a C dangling bond (backed by three C, a C on a Si site of the top layer) near the interface of SiO2 on the polar faces of 4H-SiC (model 4), 0.9 Å into the 4H-SiC from interface 1, the Si face, (0001), of 4H-SiC against SiO2, total charge 0, reaction: C-Cl + H2O → C-OH + HCl; r2SCAN+rVV10 (remark: one path at one site in one model; an end point may not be fully relaxed; not checked against measurements); energy of the activated complex (ref. charge-neutral passivated site alone and free H2O): 2.35 eV; E_FS relative to isolated neutral passivated site + H2O(g): 0.27 eV
cyclo[CH2CH2CH2CH2CH](ads) → cyclo[CH2CH2CH2CHCH](ads) + H(ads) on Al-terminated ZrAl3(110) (D0_23 structure); RPBE//rev-vdW-DF2 (remark: not checked against measurements); reaction energy for separately adsorbed reactants and products: 0.10 eV